An O atom (bonded to 1 In and 3 Zn; 3.12 Å from the defect) at an O vacancy (charge +2; the missing O was bonded to 1 In and 3 Zn; nearest metals In at 2.1 Å, Zn at 2.3 Å, Zn at 2.5 Å, Zn at 2.8 Å and Ga at 3.4 Å) in amorphous indium gallium zinc oxide with an atomic ratio of In:Ga:Zn = 1:1:2 was studied in r²SCAN (remark: not checked against measurements; a learned potential made the glass; without the cell's charged background, about 0.2 eV higher per unit of positive charge; with the core hole its sign may differ), where its initial-state O 1s core-level shift (CLS) from the mean O binding energy in the defect-free film equals 0.24 eV and its initial-state contribution to the O 1s binding energy shift, referenced to the same atom with no defect present equals 0.18 eV.